Simulation summary

Within r²SCAN, interstitial O in amorphous In-Ga-O with an In/Ga atomic ratio of 2/1 (net defect charge -1, oxygen forming bonds of 1.96 and 2.10 Å to gallium and 2.25 Å to indium) (remark: a learned potential made the glass) is found to have a Bader charge on that O atom of -0.95 e. Within r²SCAN, oxygen interstitial in melt-quenched amorphous InGaZnO$_4$ (270 K/ps) (net defect charge -1, oxygen forming bonds of 1.79 and 1.85 Å to gallium and 2.28 Å to indium) (remark: a learned potential made the glass) is found to have a Bader charge on that O atom of -1.30 e. Within r²SCAN, oxygen interstitial (O_i) in a-In-Ga-Zn-O with In:Ga:Zn = 4:1:1 (charge state -1, O–Zn bond length 1.88 Å, O–In bond lengths 2.14 and 2.32 Å) (remark: a learned potential made the glass) is found to have a Bader charge on that O atom of -1.03 e. interstitial O in amorphous Ga-Zn-O with an Ga/Zn atomic ratio of 2/1 (total charge -1, r(O–Ga) = 1.85 Å, 1.98 Å, 2.10 Å) was studied in r²SCAN (remark: a learned potential made the glass), where its Bader charge on that O atom equals -1.18 e.